Calculated properties

HSE06 on r2SCAN geometries gives an O atom (bonded to 1 Ga and 2 Zn; 2.95 Å from the defect) at an O vacancy holding two H (charge +2; as one H on metal and a hydroxyl; the missing O was bonded to 2 In, 1 Ga and 1 Zn; nearest metals In at 2.2 Å, Zn at 2.2 Å, In at 2.3 Å, Ga at 2.3 Å and In at 3.4 Å) in amorphous multicomponent oxide with In, Ga and Zn cations in a mole ratio of 5:1:3 (remark: such values missed their lab check; a learned potential made the glass) a quadrupole coupling C_Q of ¹⁷O of 4.39 MHz.

LAK on r2SCAN geometries predicts that a Ga atom (bonded to 4 O; 3.04 Å from the defect) (the higher in coupling of 2 such) at an O vacancy holding two H (charge 0; as two H on metals; the missing O was bonded to 3 Ga; nearest metals Ga at 1.8 Å, Ga at 2.1 Å, Ga at 2.2 Å, Ga at 3.1 Å and Zn at 3.4 Å) in amorphous GaZnO_x (Ga/Zn = 5/1) (remark: such values missed their lab check; a learned potential made the glass; the sign means little, as η is near 1) has a quadrupole coupling C_Q of ⁷¹Ga of 17.0 MHz.

DFT-r2SCAN predicts that B on Si's site next to La on Hf's site in HfSiO4 (I41/amd) (charge -1, Cs symmetry, local vibrational mode: the highest of 2, in a phonon gap) has a share of the mode's kinetic energy (on the defect's B) of 0.72, a share of the mode's kinetic energy (on an O 1.49 Å from the defect's B) of 0.12, a share of the mode's kinetic energy (on an O 1.48 Å from the defect's B) of 0.08, a share of the mode's kinetic energy (on an O 1.46 Å from the defect's B, the higher in share of 2 such) of 0.02, a share of the mode's kinetic energy (on an O 1.46 Å from the defect's B, the lower in share of 2 such) of 0.02 and an angle of the motion from the c axis (for the defect's B) of 80 degrees.

HSE06 on r2SCAN geometries predicts that an In atom (bonded to 5 O; 3.73 Å from the defect) at an O vacancy (charge +2; the missing O was bonded to 2 In and 2 Zn; nearest metals Zn at 2.1 Å, Zn at 2.3 Å, In at 2.4 Å, In at 2.4 Å and Zn at 2.8 Å) in amorphous InZnO_x (In/Zn = 1/2) (remark: such values missed their lab check, which had only other elements; a learned potential made the glass; includes a lasting rearrangement of the glass) has a quadrupole coupling C_Q of ¹¹⁵In of -157 MHz.